First-principles data

Calculations on H impurity at the coincidence interface of (111)-oriented Cu and (110)-oriented Mo (10:8 surface-cell matching with a 5.3° twist, molybdenum strained in plane by 0.3% and -1.7%, one interstitial solute per 1.11 nm² at its most stable site) with r²SCAN (remark: not checked against measurements; an idealized interface, with no sites tried inside the Mo) yield an energy of the segregated solute minus that of the solute on an interstitial site in bulk Cu of -0.42 eV.
Calculations on interfacial B in the Cu(111)/Ta-TaN(0001) coincidence interface (Ta-terminated TaN, WC structure type) (areal solute density 1/0.66 nm⁻², commensurate 4:3 surface cells, θ = 30°, ε(TaN) = -0.6%, -0.6%) with GGA-PBEsol (remark: not checked against measurements; an idealized interface, with no sites tried inside the TaN) yield a segregation energy at the most stable site, relative to an interstitial site in bulk Cu (negative = favorable segregation) of -1.41 eV.